When ordered YSc0.5Al0.5N2 (C2/m) is calculated with PBEsol, the mean distance between the aluminum site and the 6 closest atoms is 2.205 angstrom.